Formula; Space group; Case; Method; Remark; Result
Al5InGa2P2As6; Cm; -; HSE06 hybrid DFT; -; calculated band gap 1.9 eV
Zr2PtSi2; P4/mbm; -; r2SCAN+SOC; -; formation energy from the elements -1.1 eV atom⁻¹
(1 0 0)-oriented CoPd3Ni4 surface; I4/mmm; 3.7 Å film; DFT (PBEsol); -; magnetic moment 0.7 Bohr magnetons per atom
Ag2CuIn4; C2/m; (100) surface, 11.9 Å film; r2SCAN meta-GGA; -; "average nearest-neighbour interatomic distance 2.675 Å; film thickness (nucleus to nucleus) 10.54 Å; closest atom–atom distance 2.614 Å"
Pd7CuAs2; I4/mmm; -; HSEsol; -; calculated band gap 0.0 eV
KAlTi2O6; C2/c; (110) surface, 13.5 Å film; r2SCAN meta-GGA; -; specific surface energy 0.7 J/m²
AlB4P3As2; R3m; Sb substituting for P (site 1 of 3), 1 in 12; DFT-LDA; doubtful: it includes the strain energy of another functional's geometry; substitution energy E_sub 1.7 eV
TiAl7; P2/m; -; SCAN+rVV10; -; near-Fermi-level density of states (DOS, window half-width ≈ 0.4 eV) 0.450 states/eV per atom
IrIn6Se2S; P1; Te substituting for Se (5-fold site), 1 in 6; DFT (PBEsol); -; near-Fermi-level density of states (DOS, window half-width ≈ 0.4 eV) 0.219 states/eV per atom
LaNiO3; Imma; neutral vacant oxygen site (5-fold site), 40-atom cell; HISS; -; "total spin magnetic moment of the cell 8 μB; highest spin moment of any atom 1.568 μB"
CrW7B8; C2; -; r2SCAN meta-GGA; -; "average distance from Cr to its 7 nearest neighbors 2.291 Å; average distance from W to its 7 nearest neighbors 2.339 Å"
(10-11)-oriented YAlSi2 surface; P-3m1; 10.1 Å film; r2SCAN meta-GGA; -; near-Fermi-level density of states (DOS, window half-width ≈ 0.2 eV) 0.443 states/eV per atom
(10-10)-oriented La2Zn6Ge3 surface; P-62m; 6.6 Å film; r2SCAN+SOC; doubtful: it includes the strain energy of another functional's geometry; specific surface energy 1.1 J/m²
InGa7TeSe7; P3m1; substitutional chlorine on the selenium site (site 3 of 7), 1 in 21; HSE06+D3(BJ); -; "calculated max. energy gap near EF 1.169 eV; calculated E_gap (HOMO-LUMO) 0.000 eV; highest spin moment of any atom 0.074 μB"
WGeAs; C2/m; neutral Ge interstitial, 36-atom cell, from the pure elements; BEEF-vdW; doubtful: it includes the strain energy of another functional's geometry; formation energy E_f 4.5 eV
BiSF; -; substitutional oxygen on the sulfur site in a sheet, 25% O; DFT (PBEsol); doubtful; electron affinity 5.3 eV
Bi5AsSb2Se4Te8; Pm; -; rev-vdW-DF2; doubtful: the cells may differ in a second way, such as a distortion that only some of them made, so their differences needn't come from the stated change; formation energy referenced to the R3m phases of Bi3SbSe2Te4 and As3SbSe2Te4 8.971 meV/atom
ZrPt2Si2; Fmmm; -; DFT (PBEsol); -; calculated band gap 0.0 eV
Ta2NbW3; Cmmm; (010) surface, 13.6 Å film; HSE06 hybrid DFT; -; calculated band gap 0.0 eV
Mg2AlNb6C3; Cm; -; r2SCAN meta-GGA; -; formation energy from the elements -0.4 eV atom⁻¹
Ta3TiC2Sn2; P3m1; neutral nitrogen at an interstitial site, 32-atom cell, from the pure elements; DFT-LDA; doubtful: it includes the strain energy of another functional's geometry; formation energy E_f 0.6 eV
Ni6InSb; P-6m2; -; HSEsol; -; near-Fermi-level density of states (DOS, window half-width ≈ 0.4 eV) 0.442 states/eV per atom
(1 1 0)-oriented Mg2Zn3Al2 surface; C2/m; 11.1 Å film; r2SCAN meta-GGA; -; "average nearest-neighbour interatomic distance 2.661 Å; film thickness (nucleus to nucleus) 10.44 Å; closest atom–atom distance 2.511 Å"
(1 1 0)-oriented MoO2 surface; Fm-3m; 8.7 Å film; DFT-LDA; -; calculated band gap 0.0 eV
(1 0 0)-oriented MgHgTe2 surface; Pmn2_1; 9.2 Å film; r2SCAN meta-GGA; -; specific surface energy 0.3 J/m²
W3ZrS6Te2; Imm2; -; r2SCAN+D3(BJ); -; "a-axis lattice constant 3.338 Å; unit-cell parameter b 25.92 Å; cell parameter along the c axis 5.807 Å; density 7.208 g cm⁻³; average nearest-neighbour interatomic distance 2.478 Å; average distance from W to its 3 nearest neighbors 2.413 Å"
Al2PBi; I-42d; C substituting for P, 1 in 8; r2SCAN+SOC; -; "calculated max. energy gap near EF 0.777 eV; calculated E_gap (HOMO-LUMO) 0.000 eV"
Sr3AuSn3; P-1; neutral Sr vacancy (7-fold site), 28-atom cell; DFT (PBEsol); -; near-Fermi-level density of states (DOS, window half-width ≈ 0.4 eV) 0.413 states/eV per atom
BaRhAg2In4; R-3m; -; r2SCAN meta-GGA; -; near-Fermi-level density of states (DOS, window half-width ≈ 0.2 eV) 0.371 states/eV per atom
RbLi2InCl6; R-3; -; vdW-DF-C09; -; calculated band gap 3.9 eV
ZrNi5B2; Immm; -; HSE06 hybrid DFT; -; calculated band gap 0.0 eV
Ni6SnSe2; I4mm; (100) surface, 5.5 Å film; r2SCAN meta-GGA; -; "average nearest-neighbour interatomic distance 2.362 Å; film thickness (nucleus to nucleus) 4.239 Å; closest atom–atom distance 2.252 Å"